crystal; case; theory; remark; distance from Hf to its nearest bonded H neighbour [Å]; longest Hf–H bond [Å]; distance from Hf to its nearest bonded C neighbour [Å]; longest Hf–C bond [Å]; distance from Hf to the nearest surface Mo atom [Å]; longest adsorbate–surface Hf–Mo bond [Å]
clean Mo(110) surface; Hf atom (bonded to 2 H and 8 C, and to 3 Mo of the surface) of intact adsorbed HfCp2Me2, adsorbate coverage of 0.89 per nm²; r²SCAN+rVV10; "partly dissociated, with a bond stretched by over 18%; at best metastable, as a reacted form is lower"; 2.10; 2.15; 2.47; 2.57; 2.76; 3.43